B3PW91 predicts that Pb4Cd2O4Br3Cl (P1) (remark: doubtful: it includes the strain energy of another functional's geometry) has a ΔH_mix relative to Pb2CdO2Cl2 (C2/m) and Pb2CdO2Br2 (C2/m) of 0.784 meV per atom.